{"compound": "Sr₃FeRhO₆(123̄2) slab", "space_group": "R3̄c", "method": "r²SCAN", "E_surf [J/m2]": 1.21}
{"compound": "corundum-type Mg₄Nb₂O₉(101̄2) slab", "method": "r²SCAN", "E_surf [J/m2]": 1.24}
{"compound": "Sc₄AsS₂(023) slab", "space_group": "Cmcm", "method": "r²SCAN", "E_surf [J/m2]": 1.00}
{"compound": "KRhCd3", "space_group": "Imma", "system": "(101) surface", "method": "r²SCAN", "remark": "perhaps lowered by a distortion", "E_surf [J/m2]": 0.59}
{"compound": "Na₂FeF₅(101̄) slab", "space_group": "C2/c", "method": "r²SCAN", "E_surf [J/m2]": 0.43}
{"compound": "Ag₂CdSnTe₂Se₂(100) slab", "space_group": "C2", "method": "r²SCAN+rVV10", "remark": "may be polar", "E_surf [J/m2]": 0.69}
{"compound": "GaAs(331) slab", "method": "r²SCAN", "remark": "may be polar", "E_surf [J/m2]": 0.98, "lab value": "GaAs (F-43m): surface energy 0.76 J/m² ((110) face, fracture surface energy)"}
{"compound": "KTl₂BSe₃(102̄) slab", "space_group": "P2₁/m", "method": "r²SCAN+rVV10", "E_surf [J/m2]": 0.27}
{"compound": "Zr₄NiZn(103) slab", "space_group": "I422", "system": "non-spin-polarized", "method": "r²SCAN", "E_surf [J/m2]": 1.80}
{"compound": "Fe3Co3Si2", "space_group": "R3m", "system": "(01-15) surface", "method": "r²SCAN", "E_surf [J/m2]": 2.58}
{"compound": "La₃YO(100) slab", "space_group": "Pm3̄m", "method": "r²SCAN+rVV10", "E_surf [J/m2]": 1.01}
{"compound": "Cd3ZnS4", "space_group": "P-43m", "system": "(110) surface", "method": "r²SCAN+rVV10", "E_surf [J/m2]": 0.60}